DFT results

Compound	Case	Method	Remark	Result
free-standing (111) slab of polar orthorhombic (Pca21) ZrO₂ with 10 cation layers	polar axis c, bare	r2SCAN on r2SCAN+rVV10 geometries	not checked against measurements; includes the effect of the field from its faces' net charge	surface excess energy per unit area relative to the parent crystal, averaged over both sides 1.488 J/m²; excess energy over the monoclinic bulk crystal (space group P21/c) 262.5 meV per cation
free-standing (001) slab of polar orthorhombic (Pca21) HfO₂ with 8 cation layers	polar axis c, in-plane lattice relaxed, with areas as cut, bare, faces named by its polarization as cut	r2SCAN on r2SCAN+rVV10 geometries	not checked against measurements; the film left that phase as it relaxed, and what it became depends on the search	surface excess energy per unit area relative to the parent crystal, averaged over both sides 1.342 J/m²; excess energy over the monoclinic bulk crystal (space group P21/c) 336.0 meV per cation; vacuum level difference between the polar faces (positive minus negative) 0.00 eV